First-principles data

Na3LiTeO5 (P-1) by r2SCAN => single-crystal elastic constant C11 153 GPa, single-crystal elastic constant C12 39.8 GPa, single-crystal elastic constant C13 34.1 GPa, single-crystal elastic constant C22 158 GPa, single-crystal elastic constant C23 37.9 GPa, single-crystal elastic constant C33 108 GPa
Au(O2)Cl (C2/c) by r2SCAN => Eg (r2SCAN, no SOC) 0.33 eV
NdCdGa (P-62m) by r2SCAN => single-crystal elastic constant C11 119 GPa, single-crystal elastic constant C12 37.3 GPa, single-crystal elastic constant C13 46.5 GPa, single-crystal elastic constant C33 116 GPa, single-crystal elastic constant C44 58.5 GPa
Ti4ZnGaN2 (titanium zinc gallium nitride) (P-6m2) by r2SCAN => L* 77, color coordinate a* -3, b* 0.00, C*ab 3
LaCoN3 (C2/m) by r2SCAN => valence-band separation Ev1 − Ev2 0.45 eV
Sr2(PO4)I (P21/c) by r2SCAN => single-crystal elastic constant C11 37.0 GPa, single-crystal elastic constant C12 12.1 GPa, single-crystal elastic constant C13 21.8 GPa, single-crystal elastic constant C22 94.6 GPa, single-crystal elastic constant C23 35.0 GPa, single-crystal elastic constant C33 60.2 GPa
Fr2NaNiF6 (francium sodium nickel fluoride) (I4/mmm) by r²SCAN+U => total magnetic moment per atom 0.1 μB per atom
Ra3ZnGe2O8 (P-3m1) by r2SCAN => enthalpy of formation -2.4 eV atom⁻¹
Ba-La-Mg-In compound BaLaMg2In2 (P-3m1) by r2SCAN => bulk modulus B 35 GPa
Mg-Pd-Pt compound Mg3PdPt2 (Cmmm) by r2SCAN => Bader volume averaged over Mg sites 5.2 Å3, Bader volume averaged over Pd sites 23.7 Å3, Bader volume averaged over Pt sites 26.9 Å3
SrLa2B18 (P4/mmm) by r2SCAN => ε1 at 633 nm 4.8, dielectric loss factor ε″ at 633 nm wavelength 1.1
PrP5 (P21/m) by r2SCAN => bulk modulus B 64 GPa
Co-Ni compound CoNi2 (C2/c) by r2SCAN => site-projected magnetic moment of Co 2.03 Bohr magnetons
K4CuAuSb2 (potassium copper gold antimonide) (C2/m) by r²SCAN+rVV10 => DOS effective mass md* of the conduction band 0.49 mₑ, Nc at 300 K 8.6e+18 cm⁻³, energy difference between the first and second conduction bands 0.33 eV, valence-band hole effective mass 1.8 mₑ, effective hole mass for density of states calculations 1.7 mₑ, hole effective density of states (Nv) at 300 K 5.4e+19 cm⁻³
LiInF4 (Pbcn) by r2SCAN => In quadrupolar coupling magnitude 111 MHz, highest In NQR frequency 17.9 MHz
Cs2NaScH6 (cesium sodium scandium hydride) (Fm-3m) by r2SCAN => number of 5p electrons per cesium atom in filled states 6.0, occupied Cs 5p band center relative to the valence band maximum -6.94 eV, number of 3d electrons per scandium atom in filled states 1.4, occupied Sc 3d band center relative to the valence band maximum -0.83 eV, number of 1s electrons per hydrogen atom in filled states 1.5, occupied H 1s band center relative to the valence band maximum -0.67 eV
Ca3NF3 (Pm-3m) by r2SCAN => enthalpy of formation -3.1 eV atom⁻¹
Mn2FeV3(PO4)6 (P1) by r²SCAN+U => Bader volume averaged over Mn sites 11.5 Å3, Bader volume averaged over Fe sites 7.5 Å3, Bader volume averaged over V sites 7.1 Å3, Bader volume averaged over P sites 2.8 Å3, Bader volume averaged over O sites 15.2 Å3
IrO3 (iridium oxide) (P6322) by r2SCAN => closest Ir–O contact distance 1.90 angstrom
Fe2ZrI8 (C2/m) by r²SCAN+U+rVV10 => size of the spin moment per iron atom with spin-orbit interaction included 3.55 Bohr magnetons
BaYNiTe3 (barium yttrium nickel telluride) (C2/m) by r²SCAN+rVV10 => density of electronic states at εF 0.26 per eV per atom
KZnUTe3 (potassium zinc uranium telluride) (P21/m) by r²SCAN+rVV10 => enthalpy of formation -1.0 eV atom⁻¹
Mg2CdZn2S5 (magnesium cadmium zinc sulfide) (I-4m2) by r²SCAN shifted to the HSE06 gap => refractive index n (λ → ∞) 2.15, high-frequency dielectric constant 4.64, n at 589 nm 2.24, optical anisotropy Δn in the long-wavelength limit 0.001, birefringence value (Δn) at λ = 589 nm 0.002, Abbe number Vd 19
Hf4Co2IrCu (R-3m) by r2SCAN => plasma energy 2.99 eV, rms band velocity at the Fermi level 4.04 ×10⁵ m/s, interconnect figure of merit ρλ 23.4 ×10⁻¹⁶ Ω m², smallest intraband plasma frequency 2.92 eV, maximum plasma energy ħω_p 3.12 eV, product of resistivity and electron mean free path along the most favourable axis 21.2 ×10⁻¹⁶ Ω m²